r2SCAN+rVV10 predicts that Cd₅MnO₄(OH)₇F₂ [P3m1, no. 156] has a shear modulus of 10 GPa and a Young's modulus (Y) of 27 GPa. DFT-r2SCAN gives V₂CN [P6₃/mmc, no. 194] a shear modulus of 222 GPa and a Young's modulus (Y) of 543 GPa. DFT-r2SCAN predicts that Fe₄AlGeSi₄ [P4/mmm, no. 123] has a shear modulus of 128 GPa and a Young's modulus (Y) of 316 GPa. r2SCAN+U gives Co₄MnO₅ [Imm2, no. 44] a shear modulus of 34 GPa and a Young's modulus (Y) of 94 GPa. DFT-r2SCAN predicts that ScIrZnGa [Pmn2₁, no. 31] has a shear modulus of 46.8 GPa and a Young's modulus (Y) of 126 GPa. DFT-r2SCAN gives Li₂Be₄SiP₂ [I4/mmm, no. 139] a shear modulus of 54 GPa and a Young's modulus (Y) of 130 GPa. DFT-r2SCAN predicts that ilmenite cadmium metastannate [R-3, no. 148] has a shear modulus of 49 GPa and a Young's modulus (Y) of 134 GPa. r2SCAN+rVV10 gives Zn2SnAs2Te [P3m1] a shear modulus of 29 GPa and a Young's modulus (Y) of 75 GPa. DFT-r2SCAN gives Mg2RhPt [Fm-3m] a shear modulus of 68.5 GPa and a Young's modulus (Y) of 176 GPa. DFT-r2SCAN gives Bi2O3 [C2/c] a shear modulus of 23 GPa and a Young's modulus (Y) of 61 GPa. Measurements on Bi2O3 (β (tetragonal)) find a Young's modulus of 90 GPa (490 nm film on fused quartz, (021) oriented, nanoindentation). r2SCAN+U+rVV10 predicts that copper molybdate [Cmcm, no. 63] has a shear modulus of 37 GPa and a Young's modulus (Y) of 95 GPa. DFT-r2SCAN gives Co₃Al₂B₂ [Cmmm, no. 65] a shear modulus of 124 GPa and a Young's modulus (Y) of 310 GPa. DFT-r2SCAN predicts that MnNiCu₂Al₂ [P4/mmm, no. 123] has a shear modulus of 69 GPa and a Young's modulus (Y) of 177 GPa. r2SCAN+rVV10 predicts that wurtzite indium bismuthide has a shear modulus of 16 GPa and a Young's modulus (Y) of 43 GPa. DFT-r2SCAN predicts that LaMnSiO₅ [C2/c, no. 15] has a shear modulus of 60 GPa and a Young's modulus (Y) of 157 GPa. DFT-r2SCAN predicts that FePd₂Ag [P4/mmm, no. 123] has a shear modulus of 57 GPa and a Young's modulus (Y) of 153 GPa.